crystal & case & functional & remark & result \\
\hline
a-SiO2 with an OH site density of 4.1 sites/nm² & reaction Ru(chd)(CO)3 → Ru(chd)(CO)2* + CO (Ru(chd)(CO)3 = tricarbonyl(1,3-cyclohexadiene)ruthenium) at a full inhibitor layer of (dimethylamino)trimethylsilane (bound by SiMe3(NMe2) + H* → SiC3H9* + C2H7N; 2.8 per nm²), 1.45 nm² periodic slab, gas held at 10 Pa & transition-state theory on optB88-vdW//r2SCAN+rVV10 & not checked against measurements; from a constrained structure, not a true saddle; one patch of a glass that a learned potential made; the slab has a lower form; with estimated vibrations & activation energy for reaction out of the adsorbed state from the Arrhenius equation at 250 °C 2.01 eV; log10 of the first-order rate constant for reaction of the adsorbed species, in s⁻¹, at 250 °C -5.4; decadic logarithm of the reaction probability per incident molecule at 250 °C -17.4 \\
bare Ru(0001) & reaction Ru(PhEt)(Et-chd) → Ru(PhEt)* + Et-chd* (Ru(PhEt)(Et-chd) = (1-ethyl-1,4-cyclohexadiene)(ethylbenzene)ruthenium) at a full inhibitor layer of (dimethylamino)trimethylsilane (bound by SiMe3(NMe2) → SiC5H14N* + ½ H2; 1.9 per nm²), less one molecule per cell,, 1.57 nm² cell, gas at 10 Pa & transition-state theory on r2SCAN+rVV10 & not checked against measurements; from a constrained structure, not a true saddle; the inhibitors move aside, over an unknown barrier; with estimated vibrations & activation energy for reaction out of the adsorbed state from the Arrhenius equation at 250 °C 0.70 eV; log10 A (s⁻¹), reaction from the adsorbed state, 250 °C 13.1; log10 of the first-order rate constant for reaction of the adsorbed species, in s⁻¹, at 250 °C 6.3; base-10 logarithm of the reverse rate coefficient in s⁻¹ at 250 °C 7.9; log₁₀ of the forward reaction rate per surface site (s⁻¹) at 250 °C, back reaction ignored 4.1 \\
amorphous Si3N4 surface with 4.3 NH2 nm⁻² and 4.3 NH nm⁻² & reaction [C5H7O2]* + Ru(dmbd)(CO)3 → [C5H7O2]Ru(dmbd)(CO)2* + CO (Ru(dmbd)(CO)3 = tricarbonyl(2,3-dimethylbutadiene)ruthenium) at a full inhibitor layer of acetylacetone (enol) (bound by Hacac + NH2* → C5H7O2* + NH3; 3.4 per nm²), less one molecule per cell,, 1.16 nm² periodic slab, gas held at 10 Pa & transition-state theory on r2SCAN+rVV10 & not checked against measurements; an unconfirmed saddle; its edge-sharing tetrahedra may be unusually reactive; one patch of a glass that a learned potential made; the slab has a lower form; with estimated vibrations & activation energy for reaction out of the adsorbed state from the Arrhenius equation at 250 °C 1.83 eV; log10 A (s⁻¹), reaction from the adsorbed state, 250 °C 14.2; log10 of the first-order rate constant for reaction of the adsorbed species, in s⁻¹, at 250 °C -3.5; base-10 logarithm of the reverse rate coefficient in s⁻¹ at 250 °C 7.6; decadic logarithm of the reaction probability per incident molecule at 250 °C -15.5 \\